First-principles data

Ru substituting for Cu at the Σ5 (310)[001] symmetric tilt grain boundary in θ-CuAl2, one solute atom per 0.91 nm²
functional: PBEsol
remark: not checked against measurements
minimum segregation energy over all sites, relative to a substitutional site in bulk CuAl₂ (negative if bound): -0.02 eV

MgO, Mn incorporated on the Mg sublattice (MnMg), minimum-energy configuration at every charge state
functional: HSE06
remark: the supercell may bias an open shell's anisotropy; not checked against measurements
gradient of formation energy against tensile biaxial strain, (001) plane, charge +2, p-type limit (EF at VBM): -5 meV/%
linear coefficient of E_f(ε) for uniaxial stress in the [110] direction, ε > 0 in tension, charge state +2, εF at the VBM: -2 meV/%

amorphous oxide with a metal composition of In:Ga:Zn = 3:1:1, O atom (neighbours Ga at 1.88 Å (which has 4 O), Zn at 2.17 Å (4 O), In at 2.20 Å (6 O), In at 2.23 Å (5 O); 2.69 Å from the defect) at an O vacancy (charge +2; the missing O was bonded to 3 In and 1 Ga; nearest metals Ga at 2.1 Å, In at 2.5 Å, In at 2.5 Å, In at 2.7 Å and In at 3.3 Å)
functional: r2SCAN
remark: such values missed their lab check; a learned potential made the glass
C_Q(¹⁷O): -2.74 MHz
quadrupolar asymmetry: 0.60

gaseous InBr3(OMe2), name: tribromo(dimethyl ether)indium
functional: r2SCAN-D4//ωB97X-D3(BJ)
remark: not checked against measurements
vertical ionization energy: 9.50 eV
adiabatic ionisation energy: 9.24 eV
vertical electron affinity: 0.50 eV
adiabatic electron affinity EA_ad (anion fragments into a weakly bound complex): 1.80 eV
vertical detachment energy (VDE) of the anion as a loosely bound fragment complex: 3.47 eV

aqueous-phase oxidation of SiH(SiH₃)₂-GeH₃ (a cluster representing SiGe) at the Si-Ge bond by the HO₂⁻ ion, microsolvated by 3 additional H2O, c(etchant) = 1 mol/L, oxidation in multiple steps
functional: LC-ωPBE-D3(BJ)/SMD//B3LYP-D4
remark: this method missed its lab check
G_rel of the reactant complex (RC) at 25 °C, with the infinitely separated reactants set to zero: 29.4 kJ mol⁻¹
activation free energy from the separated reactants to the first transition state (Si–O bond formation) at 25 °C: 42.2 kJ mol⁻¹
relative Gibbs energy of the intermediate adduct (25 °C, separated reactants taken as zero): 30.3 kJ mol⁻¹
G_rel of TS2 (Ge–O formation, Si–Ge and O–O scission, H-transfer, 25 °C, zero at isolated reactants): 73.3 kJ mol⁻¹
free energy of the product complex with respect to the isolated reactants at 25 °C: -395.0 kJ mol⁻¹

gas-phase ligand exchange Ti(N(CH3)2)4 + AlH3 → TiH(N(CH3)2)3 + AlH2(N(CH3)2)
functional: ωB97X-D3(BJ)
new Ti–H bond length in the first product: 1.73 Å
Mayer bond order of the new Ti-H bond in the first product: 0.92
Hirshfeld stockholder charge on the first product's titanium atom: 0.43 e
length of the new aluminum–nitrogen bond in the second reaction product: 1.77 Å
Mayer bond order of the new Al-N bond in the second product: 1.20
Hirshfeld charge on Al in the second product: 0.49 e

ZnO, Mg–vacancy defect pair (MgZn–VZn), charge -1, spin 1/2, about Cs symmetry, nucleus: O with 3 Zn at 2.00 to 2.01 Å, with the most spin
functional: r2SCAN on HSE06 geometries
¹⁷O quadrupole coupling constant: -5.85 MHz
Voronoi spin population of the atom: 0.523 electrons

gaseous Mo(O)EtCl, name: chloro(ethyl)oxomolybdenum
functional: ωB97X-D3(BJ)
remark: a ground state's spin is unsure
Hirshfeld partial charge on molybdenum: 0.58 e
Hirshfeld partial charge on oxygen: -0.32 e
charge on the ethyl moiety from Hirshfeld population analysis: -0.03 e
Hirshfeld partial charge on chlorine: -0.24 e

pristine ruthenium (0001) substrate, C atom (bonded to 2 H and 2 C) of intact adsorbed 3-hexyne, coverage 0.99 × 10¹⁴ cm⁻²
functional: r2SCAN+rVV10
shortest C–H bond length: 1.09 Å
longest C-H bond distance: 1.10 Å
shortest C-C bond distance: 1.52 Å
largest bonded C–C distance: 1.53 Å
z − z(top heavy atom of the adsorbate-free surface): 3.0 Å

SiI₂CH₃* dissociation to CH₃* and SiI₂* on the silicon-terminated (021) surface of C49-phase TiSi₂ (a < c < b setting)
functional: harmonic transition-state theory on r2SCAN+rVV10//rev-vdW-DF2
remark: the same calculation in rev-vdW-DF2 missed its lab check on barriers; an adsorbate has partly split; further bonds break past the saddle
lg(k_rev/s⁻¹) at 300 °C, site-normalised, unit coverages: -3.8

As dangling bond (backed by one As, one Ga and one In) with O in place of the As near the interface of Al2O3 on As-terminated In0.5Ga0.5As(001), depth 0.9 Å in the In₀.₅Ga₀.₅As, upper As-terminated (001) face against Al₂O₃, interface 1
functional: HISS
remark: one site in one model; a metastable level in HSE06; includes a wider rearrangement of the stack; the same calculation in HSE06 missed its lab check
trap energy ET − EV for the -1/-2 transition, with respect to the In₀.₅Ga₀.₅As valence band: 0.08 eV

third transition state for Si–N bond cleavage by aqueous OH⁻ in the silicon nitride cluster model Si(NHSiH₃)₃-NH₂, 3 further explicit waters, etchant at 1 mol/L, associative path; at this point: Si-N breaks and H transfer
functional: ωB97M-V/SMD//B3LYP-D4
Si–N(leaving group) Wiberg bond index: 0.30
IAO charge on the central Si atom: 1.71 e
IAO-derived partial atomic charge on the N being displaced: -0.77 e